First-principles data

## hydroxylated α-Al2O3(0001), with 15.3 bridging OH per nm², reaction O-H* + AlHMe2 → O-AlMe2* + H2 (first ligand exchange), 1.37 nm² cell
r²SCAN+rVV10 results
remark: this method missed its lab check on barriers; a higher saddle may lie on the way; other bonds change too
E_act (adsorbed reactants → TS): 0.42 eV
barrier height measured from the separated reactants: -1.50 eV
ΔE‡_rev (adsorbed products → TS): 0.69 eV

## uncovered Cu(100) surface, reaction N2H4 → NHNH2* + H* (dissociative adsorption), 1.01 nm² cell
rev-vdW-DF2//r²SCAN+rVV10 results
remark: r2SCAN+rVV10 missed its lab check on barriers
barrier height referenced to the adsorbed state: 1.06 eV
E_TS − E(separated reactants): 0.08 eV
E_a,rev: 0.91 eV

## a-SiO2 surface, OH coverage 4.1 nm⁻², etch step (*O)2SiF2 + HF(g) → (*O)SiF3 + *OH (HF breaking the Si-O back bond), at a site where one Si atom starts bonded to F at 1.58, F at 1.58, O at 1.59, O at 1.61 Å, 1.45 nm² cell
HSE06-D3(BJ)//r²SCAN+rVV10 results
remark: r2SCAN+rVV10 missed its lab check on barriers; one patch of a glass that a learned potential made; one site of one small amorphous model; the surface is metastable, as it has a lower form
E(TS) − E(adsorbed state): 1.14 eV

## Si0.5Ge0.5(100) 2×1 with a single Cl bonded to each dimer atom, etch step Cl2(g) → Cl (held as an anion, near the surface but with no covalent bond to it) + Cl (on the site's own Ge and its neighbour Si), with the surface's Ge-Si (the named bond) parted (the first reaction of Cl2 near the Ge-Si dimer bond of (*Si)2(*SiCl)GeCl), near the site: one Si atom starts bonded to Cl at 2.04, Ge at 2.38, Ge at 2.39, Ge at 2.46 Å, 1.22 nm² cell
r²SCAN+rVV10 results
remark: this method missed its lab check on barriers; another bond may react more easily; one random arrangement of the alloy
E(TS) − E(adsorbed state): 0.54 eV
E_TS − E_separated reactants: 0.33 eV
reverse reaction barrier: 0.62 eV
max_(i<j) (E_j − E_i) along the reaction path: 0.54 eV

## Ge(100)-(2×1), with one SH and one H on each dimer, and every SH on the same side of the row, etch step (*Ge)2(*GeH)Ge(SH) + HF(g) + H2O(g) → (*Ge)2GeF(SH) + *GeH2 + H2O(g) (HF breaking the Ge-Ge dimer bond, with H2O as the proton's relay), at a site where one Ge atom starts bonded to S at 2.26, Ge at 2.45, Ge at 2.46, Ge at 2.50 Å, 1.28 nm² cell
r²SCAN+rVV10 results
remark: this method missed its lab check on barriers
E(TS) − E(adsorbed state): 1.57 eV
E_TS − E_separated reactants: 0.41 eV
barrier for the reverse step, starting from the adsorbed products: 1.18 eV

## GaN(10-10) surface without adsorbates, reaction Ga(CH3)3(g) → Ga(CH3)2* + CH3* (dissociative adsorption; Ga(CH3)2 goes to the N atom and CH3 to the B atom) at two bonded surface atoms (bare B and bare N), 1.32 nm² cell
ωB97M-V//r²SCAN+rVV10 results
remark: r2SCAN+rVV10 missed its lab check on barriers
barrier height referenced to the adsorbed state: 0.93 eV
E_TS − E(separated reactants): -0.57 eV
E_a,rev: 0.64 eV

## β-phase Si3N4 (0001) surface functionalized with OH at 6.0 groups/nm² and NH at 6.0 groups/nm², etch step (*N)SiF3 + HF(g) + HF(g) → *NH + HF(g) + SiF4(g) (HF breaking the last Si-N back bond, with a second HF as the proton's relay; once the site has reacted with 2 HF), 1.50 nm² cell
RPBE//r²SCAN+rVV10 results
remark: r2SCAN+rVV10 missed its lab check on barriers; the adsorbed state has already changed a bond; the surface is metastable, as it has a lower form
E_act (adsorbed reactants → TS): 1.65 eV

## (2×1) dimer reconstruction of silicon (100) bearing one chemisorbed hydrogen atom on each dimer atom, reaction Si-H* + BMe3 → Si-BMe2* + CH4 (ligand exchange on a hydrogen-ended surface), 1.18 nm² cell
HSE06-D3(BJ)//r²SCAN+rVV10 with a CCSD(T) cluster correction results
remark: not checked against measurements
E_act (adsorbed reactants → TS): 1.15 eV
barrier height measured from the separated reactants: 0.80 eV
ΔE‡_rev (adsorbed products → TS): 1.18 eV
overall barrier E_b (biggest climb from any state to a downstream state, up to and including desorption): 1.15 eV

## hydroxylated monoclinic HfO2(-111), with 2.3 terminal OH and 2.3 bridging OH per nm², reaction O-H* + SiH3Cl → O-SiH3* + HCl (first ligand exchange), 1.31 nm² cell
r²SCAN+rVV10 results
remark: this method missed its lab check on barriers; a higher saddle may lie on the way; a lower path may exist; other bonds change too
E_act (adsorbed reactants → TS): 1.50 eV
barrier height measured from the separated reactants: 0.04 eV
reverse barrier, transition-state energy minus that of an intermediate: 1.92 eV
overall barrier E_b (biggest climb from any state to a downstream state, up to and including desorption): 1.71 eV

## 3C-SiC(001)-2×1 with the rest of the surface covered by H, reaction CH3* → CH2* + H* (decomposition of an adsorbed fragment; the group's H moves to a surface Si atom that is bonded to its site) at the two atoms of one dimer (Si-CH3 and bare Si), 1.52 nm² cell
ωB97M-V//r²SCAN+rVV10 results
remark: r2SCAN+rVV10 missed its lab check on barriers
forward reaction barrier, E_a,fwd: 2.49 eV
E_a,rev: 1.93 eV

## (10-10) surface of AlN, otherwise clean, reaction NH3(g) + Cl* → NH2* + HCl(g) (exchange with a surface group; the molecule's H atom bonds to the surface group's Cl atom, and the rest of the molecule stays on the surface) at a surface Al atom, a neighbouring N bears H, 1.23 nm² cell
rev-vdW-DF2//r²SCAN+rVV10 results
remark: not checked against measurements; a higher saddle may lie on the way; the barrier may be largely the molecule's release from another site
E_act (adsorbed reactants → TS): 2.85 eV
barrier height measured from the separated reactants: 0.78 eV
ΔE‡_rev (adsorbed products → TS): 0.23 eV
overall barrier E_b (biggest climb from any state to a downstream state, up to and including desorption): 3.37 eV

## hydrogenated amorphous silicon, with 10% H (modelled as H12Si108), reaction Si-Si + HCl → Si-Cl + H-Si of one molecule with one Si-Si bond, at one 2.41 Å bond picked as typical, with the attacked Si bonded to 4 Si, and the leaving Si to 4 Si at angles of 90°, 107° and 118° to the bond
r²SCAN on r²SCAN+rVV10 geometries results
remark: barely checked against measurements; a learned potential made the glass; other bonds change too; probably about 0.2 eV too low, to judge by coupled cluster on molecules; the highest of 2 saddles
energy barrier relative to the most stable pre-reaction complex at the bond: 0.20 eV

## diamond (110) face with all other surface sites capped by H atoms, reaction H(g) + CH3* → CH4(g) (abstraction by a radical) at a surface C atom, a neighbouring C bears H, 1.07 nm² cell
RPBE//r²SCAN+rVV10 results
remark: r2SCAN+rVV10 missed its lab check on barriers
barrier height referenced to the adsorbed state: 0.75 eV
E_TS − E(separated reactants): 0.79 eV
ΔE‡_rev (adsorbed products): 3.18 eV
max(E_j − E_i) over all states i and later states j of the reaction path, including the desorbed state: 0.79 eV

## otherwise bare β2(2×4)-reconstructed InAs(001) surface, reaction AsH3(g) + CH3* → AsH2* + CH4(g) (exchange with a surface group; the molecule's H atom bonds to the surface group's C atom, and the rest of the molecule stays on the surface) at a surface In atom at the trench's edge, a neighbouring As bears H, 2.96 nm² cell
HSE06-D3(BJ)//r²SCAN+rVV10 results
remark: not checked against measurements
barrier height referenced to the adsorbed state: 1.08 eV
E_TS − E(separated reactants): 0.31 eV
ΔE‡_rev (adsorbed products): 1.42 eV
max(E_j − E_i) over all states i and later states j of the reaction path, including the desorbed state: 1.08 eV

## six-coordinate site of α-AlF3(01-12), ligand transfer F* + Si(CH3)3(NMe2) → NMe2* + SiF(CH3)3, which hands NMe2 to a top Al atom (originally bonded to 6 F), 1.92 nm² cell
RPBE//r²SCAN+rVV10 results
remark: r2SCAN+rVV10 missed its lab check on barriers; a higher saddle may lie on the way; the barrier may be largely the molecule's release from another site
E(TS) − E(adsorbed state): 0.72 eV
E_TS − E_separated reactants: 1.27 eV
barrier for the reverse step, starting from the adsorbed products: 1.02 eV
largest cumulative energy rise from any state to a later one on the reaction and desorption pathway: 1.27 eV

## hydroxylated monoclinic ZrO2(-111) with 4.5 bridging OH/nm², reaction O-H* + TaCl5 → O-TaCl4* + HCl (first ligand exchange), 1.33 nm² cell
ωB97M-V//r²SCAN+rVV10 results
remark: r2SCAN+rVV10 missed its lab check on barriers; a more strongly bound state lies off this path; the saddle covers only part of the step
barrier height referenced to the adsorbed state: 0.50 eV

## surface-fluorinated bixbyite In2O3(111) (F coverage: 3.4 atoms/nm²), ligand transfer F* + SiCl3(CH3) → Cl* + SiFCl2(CH3), which hands Cl to a top In atom (originally bonded to 3 O and 3 F), 1.78 nm² cell
rev-vdW-DF2//r²SCAN+rVV10 results
remark: r2SCAN+rVV10 missed its lab check on barriers; the reagent may bind far more strongly at the surface's O
E(TS) − E(adsorbed state): 0.86 eV
largest cumulative energy rise from any state to a later one on the reaction and desorption pathway: 0.86 eV

## GaAs(110) surface without adsorbates, reaction SiH4(g) → SiH3* + H* (dissociative adsorption; SiH3 goes to the As atom and H to the Ga atom) at two top atoms that face each other across a trough (bare Ga and bare As), 1.35 nm² cell
HSE06-D3(BJ)//r²SCAN+rVV10 results
remark: r2SCAN+rVV10 missed its lab check on barriers
barrier height referenced to the adsorbed state: 0.47 eV
E_TS − E(separated reactants): 0.01 eV
E_a,rev: 0.43 eV
ΔE‡_overall, largest rise from any state to a subsequent one: 0.47 eV

## bare NiO(100), etch step SF6(g) → 2 F (each on 1 Ni) + SF4 (on 1 Ni), where the SF4 is held only through its F, with no bond from its S to the surface (SF6 breaking its S-F bond), 1.38 nm² cell
HSE06-D3(BJ)//r²SCAN+rVV10 results
remark: not checked against measurements; a barrierless path may exist; a spin crossing wasn't calculated; a structure isn't fully relaxed; its electronic state is in doubt; no Hubbard U
E(TS) − E(adsorbed state): 1.54 eV
E_TS − E_separated reactants: 1.26 eV
reverse reaction barrier: 0.23 eV
max_(i<j) (E_j − E_i) along the reaction path: 1.54 eV

## otherwise clean AlSb(110), reaction Cl* + H* → HCl(g) (recombinative desorption) at two bonded surface atoms (Al-Cl and Sb-H), 1.61 nm² cell
ωB97M-V//r²SCAN+rVV10 results
remark: r2SCAN+rVV10 missed its lab check on barriers
forward reaction barrier, E_a,fwd: 1.74 eV
ΔE‡_rev (adsorbed products): 0.45 eV
max(E_j − E_i) over all states i and later states j of the reaction path, including the desorbed state: 1.74 eV

## hydroxylated anatase TiO2(001), with 4.7 terminal OH per nm², reaction O-Ti(OEt)3* + H2O → O-Ti(OH)(OEt)2* + EtOH (co-reactant's ligand exchange; following O-H* + Ti(OEt)4 → O-Ti(OEt)3* + EtOH; the grafted Ti is bonded to one O and one OH of the surface), 1.28 nm² cell
ωB97M-V//r²SCAN+rVV10 results
remark: r2SCAN+rVV10 missed its lab check on barriers
barrier height referenced to the adsorbed state: 0.79 eV
E_TS − E(separated reactants): 0.25 eV
ΔE‡_rev (adsorbed products): 0.73 eV
max(E_j − E_i) over all states i and later states j of the reaction path, including the desorbed state: 0.79 eV

## hydrogen-terminated InN(0001) surface, reaction AlCl3(g) + H* → AlCl2* + HCl(g) (exchange with a surface group; the molecule's Cl atom bonds to the surface group's H atom, and the rest of the molecule stays on the surface) at a surface In atom, H on three top atoms in four, 1.30 nm² cell
HSE06-D3(BJ)//r²SCAN+rVV10 results
remark: not checked against measurements
barrier height referenced to the adsorbed state: 1.68 eV
E_TS − E(separated reactants): -0.19 eV
ΔE‡_rev (adsorbed products): 0.58 eV

## zinc-blende ZnS(110), one H2S per top Zn site, one third split into SH and H, reaction S-H* + TiCl4 → S-TiCl3* + HCl (first ligand exchange), 1.22 nm² cell
RPBE//r²SCAN+rVV10 results
remark: r2SCAN+rVV10 missed its lab check on barriers; the reference surface relaxed to a lower form
barrier height referenced to the adsorbed state: 0.77 eV
E_TS − E(separated reactants): 1.18 eV
ΔE‡_rev (adsorbed products): 0.39 eV
max(E_j − E_i) over all states i and later states j of the reaction path, including the desorbed state: 1.18 eV

## porous methylated silica glass (SiCOH) containing two CH3 groups per three Si (modeled by Si27C18O45H54), reaction Si-CH3 + CH3OH → Si-OCH3 + CH4 of one molecule with one Si-CH3 bond, at the bond with the lowest transition state found
rev-vdW-DF2 on r²SCAN+rVV10 geometries results
remark: barely checked against measurements; the glass is a bond-switching model; probably about 0.2 eV too low, to judge by coupled cluster on molecules
energy barrier relative to the most stable pre-reaction complex at the bond: 2.01 eV

## otherwise clean InSb(110), reaction H2(g) + CH3* → H* + CH4(g) (exchange with a surface group; the molecule's H atom bonds to the surface group's C atom, and the rest of the molecule stays on the surface) at a surface In atom, a neighbouring Sb bears H, 1.80 nm² cell
rev-vdW-DF2//r²SCAN+rVV10 results
remark: not checked against measurements
barrier height referenced to the adsorbed state: 1.32 eV
E_TS − E(separated reactants): 1.26 eV
ΔE‡_rev (adsorbed products): 1.56 eV
max(E_j − E_i) over all states i and later states j of the reaction path, including the desorbed state: 1.32 eV